Calculated properties

At the GGA-PBEsol level, filled skutterudite LaFe4Sb12 (remark: doubtful) shows a density of states within about 0.4 eV of the Fermi level of 0.357 states/eV per atom and a spin polarisation near the Fermi level of -33.08 %. According to GGA-PBE, an As substitutional on Sn (As_{Sn}) in intermetallic Ag6InSn in P4/mmm, No. 123 (substitution level 1/4) has a density of states within about 0.4 eV of the Fermi level of 0.292 states/eV per atom. According to GGA-PBEsol, Si2CGe in Cm, No. 8 has a density of states within about 0.4 eV of the Fermi level of 0.128 states/eV per atom. According to LDA, the indium gold antimonide InAuSb2 in R3m, No. 160 has a density of states within about 0.4 eV of the Fermi level of 0.648 states/eV per atom. At the GGA-PBE level, a neutral native Re interstitial (Re_{i}) in MoReS2Te2 in Imm2, No. 44 (24-atom simulation cell) shows a density of states within about 0.4 eV of the Fermi level of 0.381 states/eV per atom. According to GGA-PBEsol, a Bi substitutional on Sn (Bi_{Sn}) in δ-AuSn in P63/mmc, No. 194 (substitution level 1/16) (remark: doubtful) has a density of states within about 0.4 eV of the Fermi level of 0.334 states/eV per atom. At the GGA-PBE level, W substituting for Hf in Hf2GaSb3 in P-4m2 (25% W) shows a density of states within about 0.4 eV of the Fermi level of 0.394 states/eV per atom. At the AM05 level, β-molybdenum digermanide in I4/mmm, No. 139 shows a density of states within about 0.4 eV of the Fermi level of 0.274 states/eV per atom. At the LDA level, Ga substituting for Si (site 3 of 4) in Ti8Si7Ge in C2/m (1 in 14) shows a density of states within about 0.4 eV of the Fermi level of 0.602 states/eV per atom. At the r²SCAN level, a Zn substitutional on Ag (Zn_{Ag}) in NaAgSc2Te2Se2 in P4/mmm, No. 123 (substitution level 1/4) shows a density of states within about 0.4 eV of the Fermi level of 0.224 states/eV per atom. According to r²SCAN, a neutral Pt-on-Ge antisite (site 2 of 3) in Pt8Ge3Si5 in Cm (32-atom cell) has a density of states within about 0.4 eV of the Fermi level of 0.237 states/eV per atom. At the GGA-PBE level, a W substitutional on Hf (W_{Hf}) in hafnium titanium nitride HfTiN2 in C2/m, No. 12 (dopant: W, 12.5%) shows a density of states within about 0.4 eV of the Fermi level of 0.384 states/eV per atom. According to r²SCAN, a S substitutional on N (S_{N}) in HfNb3C2N2 in P-6m2, No. 187 (substitution level 1/8) has a density of states within about 0.4 eV of the Fermi level of 0.362 states/eV per atom. At the GGA-PBEsol level, HfMo2 in Fd-3m shows a density of states within about 0.4 eV of the Fermi level of 0.571 states/eV per atom. At the LAK level, Sb substituting for Ge (next to 1 C) in Ge2SiC in P3m1 (1 in 18) shows a density of states within about 0.4 eV of the Fermi level of 0.128 states/eV per atom. At the GFN1-xTB (tight binding) level, a neutral C vacancy (site 3 of 5) in GeSi5C5Sn in P3m1 (36-atom cell) shows a density of states within about 0.4 eV of the Fermi level of 0.194 states/eV per atom.